First-principles data

Al2KSbO6 in Pna21
functional: r2SCAN meta-GGA
magnetic moment per atom: 0.00 μB per atom

TiCo3S5 in C2/m
functional: r2SCAN+rVV10
remark: the magnetic order is undecided
magnetic moment per atom: 0.06 μB per atom

FeMnO3 in Ibca
functional: r2SCAN+U
remark: the magnetic order is undecided
magnetic moment per atom: 0.00 μB per atom

Ca3Fe2B4C4As2 in C2
functional: r2SCAN meta-GGA
magnetic moment per atom: 0.00 μB per atom

Cu2BaO2 in I41/amd
functional: r2SCAN meta-GGA
magnetic moment per atom: 0.00 μB per atom

Ga3LaO6 in C2/c
functional: r2SCAN+rVV10
magnetic moment per atom: 0.00 μB per atom

CuMn2Ti3O in Fd-3m
functional: r2SCAN meta-GGA
magnetic moment per atom: 0.00 μB per atom

AlTiAs2 in Pmn21
functional: r2SCAN+rVV10
magnetic moment per atom: 0.00 μB per atom